Calculations on MnFe3Al4 (P4/mmm) with BEEF-vdW yield a density of electronic states g(E) within roughly 0.4 eV on either side of the Fermi level of 0.910 states/eV per atom, a spin polarisation near the Fermi level of -39.78 % and a largest on-site spin moment of 2.445 μB. Calculations on Mg4Sc5Al (P4/mmm) with mBEEF yield a density of electronic states g(E) within roughly 0.4 eV on either side of the Fermi level of 0.840 states/eV per atom. With r2SCAN+SOC, we obtain for V3Mo5 (P4/mmm) a density of electronic states g(E) within roughly 0.4 eV on either side of the Fermi level of 0.593 states/eV per atom. Calculations on N substituting for S (site 2 of 3) in SnPtS3Te (P3m1) (1 in 12) with mBEEF yield a density of electronic states g(E) within roughly 0.4 eV on either side of the Fermi level of 0.323 states/eV per atom. With rev-vdW-DF2, we obtain for a neutral Rh-on-Pd antisite (site 1 of 3) in Ca4RhPd3 (P4/mmm) (32-atom cell) a density of electronic states g(E) within roughly 0.4 eV on either side of the Fermi level of 0.413 states/eV per atom. With LDA, we obtain for a neutral O interstitial in PtNi5Al6 (Pmmm) (24-atom cell) a density of electronic states g(E) within roughly 0.4 eV on either side of the Fermi level of 0.367 states/eV per atom. Calculations on UNi4Zn (F-43m) with LDA yield a density of electronic states g(E) within roughly 0.4 eV on either side of the Fermi level of 1.314 states/eV per atom. Calculations on La2Sc2Ge2N (I4/mmm) with PBEsol (remark: doubtful: the average over energy may be far from the value at the Fermi level itself, and can even change the other way) yield a density of electronic states g(E) within roughly 0.4 eV on either side of the Fermi level of 0.641 states/eV per atom. With r2SCAN+D3(BJ), we obtain for a neutral Hf-on-Ir antisite in HfIr3B4 (P63/m) (32-atom cell) a density of electronic states g(E) within roughly 0.4 eV on either side of the Fermi level of 0.252 states/eV per atom. With PBEsol, we obtain for a neutral Cr-on-V antisite in TiVCrMn (F-43m) (32-atom cell) a density of electronic states g(E) within roughly 0.4 eV on either side of the Fermi level of 1.125 states/eV per atom. Calculations on Ir substituting for Si in CrB-type ScSi (Cmcm) (1 in 14) with AM05 yield a density of electronic states g(E) within roughly 0.4 eV on either side of the Fermi level of 0.596 states/eV per atom. Calculations on a neutral Ir-on-Ge antisite in Ca2Ir2GeSi (P4mm) (24-atom cell) with PBEsol yield a density of electronic states g(E) within roughly 0.4 eV on either side of the Fermi level of 0.486 states/eV per atom.